3-atom ruthenium nucleus on the clean IrO2(110) surface, most stable 3D or vertical isomer by r2SCAN+rVV10 (remark: the thin slab distorts) → shortest Ru-Ru distance within the cluster 2.30 Å, shortest distance to a surface O atom 1.93 Å, net Bader charge on the cluster 1.25 e, net Hirshfeld spin moment on the cluster 2.5 μB, adhesion energy against the free cluster frozen in this shape (positive if bound) 7.56 eV
gas-phase ion-pair formation e⁻ + Co(allyl)(CO) → Co(CO)⁺ + allyl⁻ + e⁻ by r2SCAN-D4//ωB97X-D3(BJ) (remark: not checked against measurements) → thermochemical threshold energy at 0 K 9.63 eV
hydroxylated tetragonal SrTiO3(001), SrO-ended, with 3.3 OH that bridge two Sr and 3.3 lattice OH per nm², etch step *Sr + *OH + HF(g) + NH3(g) → *Sr-F + H2O(g) + NH3(g) (HF turning OH into H2O, with NH3 as the proton's relay, with its F going to Sr), surface area of 1.21 nm² per cell by HSE06-D3(BJ)//r2SCAN+rVV10 (remark: not checked against measurements; the surface is metastable, as it has a lower form) → co-adsorption energy of both molecules before reaction (negative if bound) -1.44 eV, reaction energy (from the separated reactants to the separated products) -0.75 eV, reaction energy (from the separated reactants to the adsorbed products, before desorption) -1.99 eV, desorption energy of both gaseous products 1.25 eV
In-Ga-O in the amorphous phase (In:Ga at. ratio 1:1), In atom (bonded to 6 O at 2.10 to 2.48 Å), undefected host, quenched structure no. 3 by HSE06 on r2SCAN geometries (remark: such values missed their lab check, which had only other elements; a learned potential made the glass; the sign means little, as η is near 1) → quadrupole coupling C_Q of ¹¹⁵In -191 MHz
oxygen vacancy (V_O) close to the interface between amorphous Al2O3 and amorphous In3GaZn2O8, 1.4 Å into the amorphous Al2O3 from interface 2, total charge 0, reaction: the O vacancy + H2 → 2 H on its cations by RPBE (remark: one path at one site in one model; the reactants have a lower arrangement; not checked against measurements) → forward barrier 0.76 eV, reaction energy (final less initial state) -1.28 eV
CuAuSn (space group I4/mmm) by r2SCAN with spin–orbit coupling + Boltzmann transport (remark: the same calculation in r2SCAN missed its lab check) → phonon-limited resistivity at 673 K (along a) 22.9 μΩ cm, phonon-limited resistivity at 673 K (along c) 40.9 μΩ cm, phonon-limited resistivity at 673 K (averaged over directions) 26.9 μΩ cm
bare (0001)-oriented Ru, band of the Mo-O stretch of O bonded to Mo and Ru (one mode per cell) at the reacting site after the step MoOCl4 → MoOCl3* + Cl*, in-plane cell area of 1.0 nm² by DFT (PBEsol) (remark: not checked against measurements; the product may have lower forms) → infrared intensity (per cell, field normal to the surface) 5.2 km/mol
Ti at the coincidence interface of Mo(110) with bcc Ta(110), one solute atom per 0.63 nm², matched at 9:8 surface cells, rotated by 19.5°, Ta strained by 1.1% and 1.1% by DFT (PBEsol) (remark: not checked against measurements; an idealized interface, with no sites tried inside the Ta; an atom of the conductor has entered the other material) → segregation energy from a substitutional site in bulk Mo (negative if bound) (most stable site) 0.12 eV